Simulation summary

formula & space group & functional & result \\
\hline
Ce2Pt8P & Amm2 & r2SCAN & plasma frequency 3.05 eV; rms Fermi velocity 3.24 ×10⁵ m/s; resistivity times mean free path 20.8 ×10⁻¹⁶ Ω m²; lowest plasma frequency 2.59 eV; highest plasma frequency 3.57 eV; resistivity times mean free path along best axis 15.5 ×10⁻¹⁶ Ω m² \\
Pt6CuSb & P4/mmm & r2SCAN & plasma frequency 3.91 eV; rms Fermi velocity 3.41 ×10⁵ m/s; resistivity times mean free path 11.8 ×10⁻¹⁶ Ω m²; lowest plasma frequency 3.79 eV; highest plasma frequency 3.97 eV; resistivity times mean free path along best axis 11.7 ×10⁻¹⁶ Ω m² \\
AlZn$_3$Sr$_2$ & #69 & r2SCAN & plasma frequency 4.57 eV; rms Fermi velocity 5.72 ×10⁵ m/s; resistivity times mean free path 14.7 ×10⁻¹⁶ Ω m²; lowest plasma frequency 3.31 eV; highest plasma frequency 5.10 eV; resistivity times mean free path along best axis 12.1 ×10⁻¹⁶ Ω m² \\
Sn$_5$AgSr$_2$ & #107 & r2SCAN & plasma frequency 4.24 eV; rms Fermi velocity 6.88 ×10⁵ m/s; resistivity times mean free path 20.1 ×10⁻¹⁶ Ω m²; lowest plasma frequency 2.42 eV; highest plasma frequency 4.91 eV; resistivity times mean free path along best axis 15.4 ×10⁻¹⁶ Ω m² \\
Al$_2$IrBa & #63 & r2SCAN & plasma frequency 3.55 eV; rms Fermi velocity 5.49 ×10⁵ m/s; resistivity times mean free path 23.3 ×10⁻¹⁶ Ω m²; lowest plasma frequency 1.96 eV; highest plasma frequency 4.13 eV; resistivity times mean free path along best axis 17.5 ×10⁻¹⁶ Ω m² \\
Ti2Mn3Sb2 & R3m & r2SCAN & plasma frequency 2.16 eV; rms Fermi velocity 2.32 ×10⁵ m/s; resistivity times mean free path 29.2 ×10⁻¹⁶ Ω m²; lowest plasma frequency 1.89 eV; highest plasma frequency 2.28 eV; resistivity times mean free path along best axis 25.0 ×10⁻¹⁶ Ω m² \\
Ta3Ru5B2 & P4/mbm & r2SCAN & plasma frequency 2.63 eV; rms Fermi velocity 5.37 ×10⁵ m/s; resistivity times mean free path 40.9 ×10⁻¹⁶ Ω m²; lowest plasma frequency 0.83 eV; highest plasma frequency 4.40 eV; resistivity times mean free path along best axis 15.3 ×10⁻¹⁶ Ω m² \\
Ba6Ge2Br3Cl & C2/m & r2SCAN+rVV10 & plasma frequency 0.46 eV; rms Fermi velocity 1.51 ×10⁵ m/s; resistivity times mean free path 410 ×10⁻¹⁶ Ω m²; lowest plasma frequency 0.11 eV; highest plasma frequency 0.63 eV; resistivity times mean free path along best axis 211 ×10⁻¹⁶ Ω m² \\
Hf3Pd2Al7 & R-3m & r2SCAN & plasma frequency 3.18 eV; rms Fermi velocity 4.84 ×10⁵ m/s; resistivity times mean free path 25.8 ×10⁻¹⁶ Ω m²; lowest plasma frequency 3.01 eV; highest plasma frequency 3.25 eV; resistivity times mean free path along best axis 25.5 ×10⁻¹⁶ Ω m² \\
Ir$_4$NiFe$_5$ & #123 & r2SCAN & plasma frequency 3.53 eV; rms Fermi velocity 4.09 ×10⁵ m/s; resistivity times mean free path 17.4 ×10⁻¹⁶ Ω m²; lowest plasma frequency 3.36 eV; highest plasma frequency 3.62 eV; resistivity times mean free path along best axis 16.8 ×10⁻¹⁶ Ω m² \\
ScCoNi2Ga4 & R-3m & r2SCAN & plasma frequency 4.45 eV; rms Fermi velocity 5.36 ×10⁵ m/s; resistivity times mean free path 14.1 ×10⁻¹⁶ Ω m²; lowest plasma frequency 2.66 eV; highest plasma frequency 5.12 eV; resistivity times mean free path along best axis 10.8 ×10⁻¹⁶ Ω m² \\
Al$_2$GaPd$_6$ & #136 & r2SCAN & plasma frequency 5.31 eV; rms Fermi velocity 6.73 ×10⁵ m/s; resistivity times mean free path 13.3 ×10⁻¹⁶ Ω m²; lowest plasma frequency 4.74 eV; highest plasma frequency 5.58 eV; resistivity times mean free path along best axis 12.8 ×10⁻¹⁶ Ω m² \\
HgBiSb & I4mm & r2SCAN+rVV10 & plasma frequency 7.82 eV; rms Fermi velocity 13.9 ×10⁵ m/s; resistivity times mean free path 11.9 ×10⁻¹⁶ Ω m²; lowest plasma frequency 5.04 eV; highest plasma frequency 8.90 eV; resistivity times mean free path along best axis 9.42 ×10⁻¹⁶ Ω m² \\
MoV$_6$ & #12 & r2SCAN & plasma frequency 3.91 eV; rms Fermi velocity 2.58 ×10⁵ m/s; resistivity times mean free path 9.23 ×10⁻¹⁶ Ω m²; lowest plasma frequency 3.55 eV; highest plasma frequency 4.35 eV; resistivity times mean free path along best axis 7.98 ×10⁻¹⁶ Ω m² \\
Cu3Au-type CdPt$_3$ & - & r2SCAN & plasma frequency 6.20 eV; rms Fermi velocity 4.88 ×10⁵ m/s; resistivity times mean free path 6.75 ×10⁻¹⁶ Ω m² \\
Y3PdN & Cmcm & r2SCAN & plasma frequency 2.55 eV; rms Fermi velocity 3.05 ×10⁵ m/s; resistivity times mean free path 25.2 ×10⁻¹⁶ Ω m²; lowest plasma frequency 1.38 eV; highest plasma frequency 3.37 eV; resistivity times mean free path along best axis 16.2 ×10⁻¹⁶ Ω m² \\
Pd$_7$B$_3$ & #186 & r2SCAN & plasma frequency 3.30 eV; rms Fermi velocity 3.75 ×10⁵ m/s; resistivity times mean free path 19.2 ×10⁻¹⁶ Ω m²; lowest plasma frequency 2.64 eV; highest plasma frequency 4.32 eV; resistivity times mean free path along best axis 12.0 ×10⁻¹⁶ Ω m² \\
In$_2$Mg$_5$Si$_2$ & #64 & r2SCAN & plasma frequency 4.31 eV; rms Fermi velocity 7.48 ×10⁵ m/s; resistivity times mean free path 21.4 ×10⁻¹⁶ Ω m²; lowest plasma frequency 2.80 eV; highest plasma frequency 4.96 eV; resistivity times mean free path along best axis 17.2 ×10⁻¹⁶ Ω m² \\
ordered Ta$_{0.75}$Nb$_{0.25}$ & #225 & r2SCAN & plasma frequency 8.74 eV; rms Fermi velocity 6.48 ×10⁵ m/s; resistivity times mean free path 4.33 ×10⁻¹⁶ Ω m² \\
RhTi2S4 & C2/m & r2SCAN & plasma frequency 2.94 eV; rms Fermi velocity 3.12 ×10⁵ m/s; resistivity times mean free path 19.5 ×10⁻¹⁶ Ω m²; lowest plasma frequency 2.56 eV; highest plasma frequency 3.29 eV; resistivity times mean free path along best axis 16.7 ×10⁻¹⁶ Ω m² \\
VCoIrAl & F-43m & r2SCAN & plasma frequency 1.66 eV; rms Fermi velocity 2.44 ×10⁵ m/s; resistivity times mean free path 55.6 ×10⁻¹⁶ Ω m²; spin polarisation of current 100 % \\
Cu$_2$Sr$_2$O$_5$ & #55 & r2SCAN & plasma frequency 1.48 eV; rms Fermi velocity 2.18 ×10⁵ m/s; resistivity times mean free path 56.6 ×10⁻¹⁶ Ω m²; lowest plasma frequency 0.81 eV; highest plasma frequency 2.18 eV; resistivity times mean free path along best axis 30.8 ×10⁻¹⁶ Ω m² \\
Ag6ZrF12 & R-3 & r2SCAN & plasma frequency 0.51 eV; rms Fermi velocity 0.54 ×10⁵ m/s; resistivity times mean free path 108 ×10⁻¹⁶ Ω m²; lowest plasma frequency 0.36 eV; highest plasma frequency 0.57 eV; resistivity times mean free path along best axis 89.3 ×10⁻¹⁶ Ω m² \\
Ga$_2$Cu$_2$La & #139 & r2SCAN & plasma frequency 5.39 eV; rms Fermi velocity 6.03 ×10⁵ m/s; resistivity times mean free path 10.9 ×10⁻¹⁶ Ω m²; lowest plasma frequency 4.01 eV; highest plasma frequency 5.96 eV; resistivity times mean free path along best axis 9.09 ×10⁻¹⁶ Ω m² \\
Mg$_{17}$Sr$_2$ & #194 & r2SCAN & plasma frequency 3.56 eV; rms Fermi velocity 5.28 ×10⁵ m/s; resistivity times mean free path 22.3 ×10⁻¹⁶ Ω m²; lowest plasma frequency 3.47 eV; highest plasma frequency 3.74 eV; resistivity times mean free path along best axis 20.5 ×10⁻¹⁶ Ω m² \\
Al$_3$ZnSr & #63 & r2SCAN & plasma frequency 4.62 eV; rms Fermi velocity 8.13 ×10⁵ m/s; resistivity times mean free path 20.4 ×10⁻¹⁶ Ω m²; lowest plasma frequency 2.62 eV; highest plasma frequency 5.52 eV; resistivity times mean free path along best axis 15.3 ×10⁻¹⁶ Ω m² \\
CuPt$_4$Ba$_2$Sb$_3$ & #115 & r2SCAN & plasma frequency 3.98 eV; rms Fermi velocity 5.75 ×10⁵ m/s; resistivity times mean free path 18.5 ×10⁻¹⁶ Ω m²; lowest plasma frequency 2.92 eV; highest plasma frequency 4.41 eV; resistivity times mean free path along best axis 15.1 ×10⁻¹⁶ Ω m² \\
Co$_6$Sc$_{12}$Ge & #204 & r2SCAN & plasma frequency 1.30 eV; rms Fermi velocity 1.75 ×10⁵ m/s; resistivity times mean free path 54.5 ×10⁻¹⁶ Ω m²; spin polarisation of current 16 % \\
GaRh$_3$Y$_4$ & #25 & r2SCAN & plasma frequency 2.50 eV; rms Fermi velocity 2.69 ×10⁵ m/s; resistivity times mean free path 24.7 ×10⁻¹⁶ Ω m²; lowest plasma frequency 1.81 eV; highest plasma frequency 2.80 eV; resistivity times mean free path along best axis 20.0 ×10⁻¹⁶ Ω m² \\
IrFe$_2$Cr & #119 & r2SCAN & plasma frequency 4.09 eV; rms Fermi velocity 3.83 ×10⁵ m/s; resistivity times mean free path 13.6 ×10⁻¹⁶ Ω m²; lowest plasma frequency 3.80 eV; highest plasma frequency 4.61 eV; resistivity times mean free path along best axis 11.5 ×10⁻¹⁶ Ω m² \\
BaNi & P63/mmc & r2SCAN+rVV10 & plasma frequency 2.19 eV; rms Fermi velocity 2.97 ×10⁵ m/s; resistivity times mean free path 34.5 ×10⁻¹⁶ Ω m²; lowest plasma frequency 1.73 eV; highest plasma frequency 2.39 eV; resistivity times mean free path along best axis 28.1 ×10⁻¹⁶ Ω m² \\
GaVIr$_2$ & #123 & r2SCAN & plasma frequency 4.96 eV; rms Fermi velocity 5.89 ×10⁵ m/s; resistivity times mean free path 13.0 ×10⁻¹⁶ Ω m²; lowest plasma frequency 4.53 eV; highest plasma frequency 5.73 eV; resistivity times mean free path along best axis 10.2 ×10⁻¹⁶ Ω m² \\